compound & system & functional & remark & result \\
\hline
dissociation of adsorbed Co(CO)₄ into adsorbed Co(CO)₃ and CO on the Al/Co-terminated CoAl(110) surface bearing 4.4 H atoms per nm² & supercell area of 0.91 nm² & harmonic transition-state theory on rev-vdW-DF2 & this method missed its lab check on clean surfaces' barriers; it may split as it lands; may be too fast, as any rise to the separated fragments isn't counted & 200 °C forward rate constant, log10(k/s⁻¹) 12.3; 300 °C forward rate constant, log10(k/s⁻¹) 12.4; 400 °C forward rate constant, log10(k/s⁻¹) 12.4 \\
dissociation of adsorbed AlCl₃ into AlCl₂* and Cl* on Al-terminated NiAl(100) & - & harmonic transition-state theory on r2SCAN+rVV10//rev-vdW-DF2 & the same calculation in rev-vdW-DF2 missed its lab check on barriers & 200 °C forward rate constant, log10(k/s⁻¹) 9.5; 300 °C forward rate constant, log10(k/s⁻¹) 10.1; 400 °C forward rate constant, log10(k/s⁻¹) 10.5; lg(k_rev/s⁻¹) at 300 °C, site-normalised, unit coverages 9.9; log10 of the reactive sticking coefficient at 300 °C 0.0 \\